DFT results

PdGeS4 (P2/m) (at p = 8 GPa) was studied in rVV10 (remark: doubtful: it relaxed to a cell whose proportions differ from the given one's by over 8%), where its volume per atom equals 17.6 Å3/atom.